Computed values

r2SCAN on HSE06 geometries gives the point defect Cu_{Si} in 3C-silicon carbide (3C polytype, charge +1, spin 1, about C3v symmetry, nucleus: Cu with 4 C at 2.00 to 2.03 Å, part of the defect and with the most spin) (remark: transition-metal guests' couplings missed their lab check; much of the isotropic part may be the PAW potential's error; the orbital term is left out, and may be large) an A_iso(⁶³Cu) of -128 MHz.